Calculated properties

## low quartz (SiO₂), boron substitutional on silicon, charge 0, spin 1/2, about C1 symmetry, nucleus: O with 1 Si at 1.66 Å, with the most spin
r2SCAN on HSE06 geometries results
remark: in a test radical the isotropic part was over 25% off the all-electron value
¹⁷O isotropic hyperfine coupling constant: -93.9 MHz
oxygen-17 anisotropic hyperfine constant b, defined by A∥ = a + 2b: -132 MHz